Calculated properties

crystal & case & method & remark & log10 of the equilibrium fractional coverage by the intact molecule, ignoring reactions (250 °C) \\
\hline
amorphous SiO$_2$ surface bearing 4.1 OH groups per nm² & bis(2,4-dimethylpentadienyl)ruthenium adsorbed on a full inhibitor layer of (dimethylamino)trimethylsilane (bound by SiMe3(NMe2) + H* → SiC3H9* + C2H7N; 2.8 per nm²), 1.45 nm² cell, gas at 10 Pa & transition-state theory on r2SCAN+rVV10 & not checked against measurements; one patch of a glass that a learned potential made; the slab has a lower form; with estimated vibrations & -10.2 \\